Simulation summary

We ran r²SCAN on MgCdSc3Ag (I4/mmm) and found that its ΔEf is -0.23 eV/atom. We ran vdW-DF-C09 on VRh3Ga2 (P4/mmm) (remark: doubtful: it includes the strain energy of another functional's geometry) and found that its ΔEf is -0.56 eV/atom. We ran r²SCAN on Sr3Co2RhIr3Ge6 (F222) and found that its ΔEf is -0.64 eV/atom. We ran MACE-MPA-0 (machine-learned potential) on Cd4Zr3ScBi4 (I-42m) and found that its ΔEf is -0.24 eV/atom. We ran PET-OMat-S+D3(BJ) (machine-learned potential) on InGa3Al6As6Sb4 (C2) and found that its ΔEf is -0.19 eV/atom. When Pd8AgZn2 (C2/m) is calculated with r²SCAN, the ΔEf is -0.27 eV/atom. We ran LDA on CaPdMnGe2 (I-4m2) (remark: doubtful: it includes the strain energy of another functional's geometry) and found that its ΔEf is -0.47 eV/atom. We ran PET-OMat-S (machine-learned potential) on TiCu2 (P6/mmm) and found that its ΔEf is -0.12 eV/atom. We ran rev-vdW-DF2 on ZrPtSe4 (C2/m) (remark: doubtful: it includes the strain energy of another functional's geometry) and found that its ΔEf is -0.83 eV/atom. When Rb2Te5 (C2/m) is calculated with optB88-vdW (remark: doubtful: it includes the strain energy of another functional's geometry), the ΔEf is -0.57 eV/atom. We ran r²SCAN on Y2ScIrGa3SnGe (Pm) and found that its ΔEf is -0.82 eV/atom. When ScInZnSe3 (P21/m) is calculated with GGA-PBEsol, the ΔEf is -0.95 eV/atom. When Ti5CuAl4 (P4/mmm) is calculated with GGA-PBEsol, the ΔEf is -0.35 eV/atom. We ran GGA-PBEsol on Y4RhNi (C2/c) and found that its ΔEf is -0.40 eV/atom. When In2Ga2P3As (P3m1) is calculated with HSE06, the ΔEf is -0.36 eV/atom. When SnHg3Se4 (Pmn2_1) is calculated with rev-vdW-DF2 (remark: doubtful: it includes the strain energy of another functional's geometry), the ΔEf is -0.12 eV/atom. We ran r2SCAN+SOC on HfNb2WN4 (P-6m2) (remark: doubtful: it includes the strain energy of another functional's geometry) and found that its ΔEf is -1.08 eV/atom. When In3Al2P5 (C2/m) is calculated with LDA, the ΔEf is -0.16 eV/atom. We ran r2SCAN+D3(BJ) on WCl4 (C2/m) and found that its ΔEf is -1.07 eV/atom. In the lab, it shows a formation enthalpy of -443.08 kJ/mol (298 K). When LaCuIn2 (Cmcm) is calculated with rMS-RPBEl (remark: doubtful: it includes the strain energy of another functional's geometry), the ΔEf is -0.42 eV/atom. We ran GGA-PBEsol on Ta3Pt4 (I4/mmm) and found that its ΔEf is -0.67 eV/atom. We ran GGA-PBEsol on TlFeBr3 (Pnma) and found that its ΔEf is -0.67 eV/atom. We ran GGA-PBEsol on Y2Fe3Al (P6_3/mmc) and found that its ΔEf is -0.18 eV/atom. When BaSnO3 (Pnma) is calculated with LDA (remark: doubtful: it includes the strain energy of another functional's geometry), the ΔEf is -2.48 eV/atom.